Calculated properties

[PBEsol] gold indium gallium telluride (Au2InGaTe4) (space group I-42m, #121): shear modulus (Hill average) = 16.27 GPa, Young's modulus (Hill average) = 44.20 GPa, elastic constant C11 = 65.52 GPa, elastic constant C12 = 45.27 GPa, elastic constant C13 = 45.98 GPa, elastic constant C33 = 64.17 GPa
[MACE-MPA-0 (machine-learned potential)] BSb2Ti6 (space group P-62m, #189): shear modulus (Hill average) = 62.83 GPa, Young's modulus (Hill average) = 164.5 GPa, elastic constant C11 = 218.2 GPa, elastic constant C12 = 114.7 GPa, elastic constant C13 = 109.2 GPa, elastic constant C33 = 195.7 GPa
[PET-OMat-S (machine-learned potential)] La2RhNi2 intermetallic (space group Immm, #71): shear modulus (Hill average) = 17.93 GPa, Young's modulus (Hill average) = 50.37 GPa, Poisson's ratio (Hill average) = 0.405, longitudinal speed of sound in a polycrystal = 3.672 km/s, transverse speed of sound in a polycrystal = 1.466 km/s, elastic Debye temperature = 182.7 K
[MACE-MPA-0 (machine-learned potential)] CoPdNi4 intermetallic (space group F-43m, #216): shear modulus (Hill average) = 70.52 GPa, Young's modulus (Hill average) = 189.1 GPa, elastic constant C11 = 272.0 GPa, elastic constant C12 = 161.3 GPa, elastic constant C44 = 82.95 GPa, Poisson's ratio (Hill average) = 0.341
[PET-OMat-S (machine-learned potential)] beryllium cadmium zinc sulfide (BeCdZn2S4) (space group I-42m, #121): shear modulus (Hill average) = 33.70 GPa, Young's modulus (Hill average) = 87.03 GPa, elastic constant C11 = 102.3 GPa, elastic constant C12 = 56.55 GPa, elastic constant C13 = 54.47 GPa, elastic constant C33 = 91.52 GPa
[PET-OMAD-S (machine-learned potential)] BrCl3CsOTa (space group P1, #1): shear modulus (Hill average) = 8.26 GPa, Young's modulus (Hill average) = 20.08 GPa, Poisson's ratio (Hill average) = 0.215, longitudinal speed of sound in a polycrystal = 2.303 km/s, transverse speed of sound in a polycrystal = 1.387 km/s, elastic Debye temperature = 149.5 K
[rVV10] KSnHI2 (space group P21/m): shear modulus (Hill average) = 7.56 GPa, Young's modulus (Hill average) = 19.04 GPa, Poisson's ratio (Hill average) = 0.260
[PET-OMat-S (machine-learned potential)] Ti4IrZn intermetallic (space group P4/mmm, #123): shear modulus (Hill average) = 65.16 GPa, Young's modulus (Hill average) = 168.0 GPa, elastic constant C11 = 207.5 GPa, elastic constant C12 = 96.69 GPa, elastic constant C13 = 111.4 GPa, elastic constant C33 = 152.0 GPa
[PET-OMat-S (machine-learned potential)] barium manganese cobalt phosphide (BaMnCoP2) (space group I-4m2, #119): shear modulus (Hill average) = 49.10 GPa, Young's modulus (Hill average) = 122.1 GPa, elastic constant C11 = 161.1 GPa, elastic constant C12 = 46.52 GPa, elastic constant C13 = 46.17 GPa, elastic constant C33 = 120.8 GPa
[PET-MAD-S 1.6+D3(BJ) (machine-learned potential)] AsBe2Na2P (space group C2/m, #12): shear modulus (Hill average) = 41.67 GPa, Young's modulus (Hill average) = 97.60 GPa, highest zone-centre vibration of the computed cell = 653.4 cm⁻¹, energy of mixing from NaBeP and NaBeAs in the P63/mmc structure = 2.736 meV/atom, Poisson's ratio (Hill average) = 0.171, longitudinal speed of sound in a polycrystal = 6.210 km/s
[EAM (force field)] Ti6PdAg intermetallic (space group Pm-3, #200): shear modulus (Hill average) = 15.58 GPa, Young's modulus (Hill average) = 44.52 GPa, elastic constant C11 = 201.4 GPa, elastic constant C12 = 55.55 GPa, elastic constant C44 = 0.88 GPa, Poisson's ratio (Hill average) = 0.429
[MACE-MPA-0+D3(BJ) (machine-learned potential)] indium gallium selenide (In3GaSe4) (space group R3m, #160): shear modulus (Hill average) = 15.49 GPa, Young's modulus (Hill average) = 39.08 GPa, elastic constant C11 = 70.26 GPa, elastic constant C12 = 26.01 GPa, elastic constant C13 = 8.44 GPa, elastic constant C33 = 37.61 GPa
[SevenNet-l3i5+D3(BJ) (machine-learned potential)] InS8Sb2Y (space group C2/m, #12) (remark: doubtful: it relaxed to a cell whose proportions differ from the given one's by over 8%): shear modulus (Hill average) = 20.24 GPa, Young's modulus (Hill average) = 52.61 GPa, highest zone-centre vibration of the computed cell = 310.6 cm⁻¹, energy of mixing from InSbS4 and YSbS4 in the P2/m structure = 6.993 meV/atom, Poisson's ratio (Hill average) = 0.299
[PBEsol] magnesium molybdate (space group P21/c, #14): shear modulus (Hill average) = 7.46 GPa, Young's modulus (Hill average) = 18.70 GPa, Poisson's ratio (Hill average) = 0.253, longitudinal speed of sound in a polycrystal = 3.443 km/s, transverse speed of sound in a polycrystal = 1.979 km/s
[PET-OMat-S (machine-learned potential)] Ag2Br3INa2 (space group C2, #5): shear modulus (Hill average) = 3.27 GPa, Young's modulus (Hill average) = 9.23 GPa, highest zone-centre vibration of the computed cell = 167.1 cm⁻¹, energy of mixing from Ag4Br3I and Na4Br3I in the I-42m structure = -3.392 meV/atom, Poisson's ratio (Hill average) = 0.413, longitudinal speed of sound in a polycrystal = 2.441 km/s
[PET-OMAD-S (machine-learned potential)] CuInSTe (space group I212121): shear modulus (Hill average) = 20.77 GPa, Young's modulus (Hill average) = 55.67 GPa, Poisson's ratio (Hill average) = 0.340, longitudinal speed of sound in a polycrystal = 3.905 km/s, transverse speed of sound in a polycrystal = 1.921 km/s, elastic Debye temperature = 219.8 K
[PBEsol] Al2NP5Si2Sr2 (space group P1, #1): shear modulus (Hill average) = 31.22 GPa, Young's modulus (Hill average) = 82.69 GPa, highest zone-centre vibration of the computed cell = 766.5 cm⁻¹, Poisson's ratio (Hill average) = 0.324, longitudinal speed of sound in a polycrystal = 6.259 km/s, transverse speed of sound in a polycrystal = 3.191 km/s
[MACE-MPA-0 (machine-learned potential)] Ti2Rh2CoNi3 intermetallic (space group Fmmm, #69): shear modulus (Hill average) = 108.6 GPa, Young's modulus (Hill average) = 276.4 GPa, highest zone-centre vibration of the computed cell = 263.5 cm⁻¹, energy of mixing from TiRhCo2 and TiRhNi2 in the P4/mmm structure = 0.469 meV/atom, Poisson's ratio (Hill average) = 0.272, longitudinal speed of sound in a polycrystal = 6.310 km/s
[r2SCAN] CrMo intermetallic (space group Fd-3m, #227): shear modulus (Hill average) = 123.0 GPa, Young's modulus (Hill average) = 319.9 GPa, elastic constant C11 = 496.6 GPa, elastic constant C12 = 153.0 GPa, elastic constant C44 = 98.07 GPa, Poisson's ratio (Hill average) = 0.301
[PET-OMAD-S (machine-learned potential)] Al4NP3 (space group R3m, #160): shear modulus (Hill average) = 41.84 GPa, Young's modulus (Hill average) = 109.5 GPa, elastic constant C11 = 146.1 GPa, elastic constant C12 = 69.09 GPa, elastic constant C13 = 57.22 GPa, elastic constant C33 = 204.3 GPa
[PET-OMat-S (machine-learned potential)] BeCu2 (space group I4/mmm): shear modulus (Hill average) = 57.40 GPa, Young's modulus (Hill average) = 152.0 GPa, elastic constant C11 = 182.0 GPa, elastic constant C12 = 119.0 GPa, elastic constant C13 = 129.6 GPa, elastic constant C33 = 173.4 GPa
[PBEsol] GaAl2SbP2 (space group Cm): shear modulus (Hill average) = 40.55 GPa, Young's modulus (Hill average) = 102.6 GPa, Poisson's ratio (Hill average) = 0.265, Vickers hardness (empirical estimate) = 6.123 GPa, longitudinal speed of sound in a polycrystal = 5.835 km/s
[rVV10] Si2GeSSe5 (space group P3m1): shear modulus (Hill average) = 21.08 GPa, Young's modulus (Hill average) = 53.62 GPa, elastic constant C11 = 126.6 GPa, elastic constant C12 = 39.90 GPa, elastic constant C13 = 15.50 GPa, elastic constant C33 = 34.73 GPa
[SevenNet-0 (machine-learned potential)] MgGa2 intermetallic (space group R-3m, #166): shear modulus (Hill average) = 11.32 GPa, Young's modulus (Hill average) = 31.36 GPa, elastic constant C11 = 52.39 GPa, elastic constant C12 = 38.36 GPa, elastic constant C13 = 42.38 GPa, elastic constant C33 = 60.87 GPa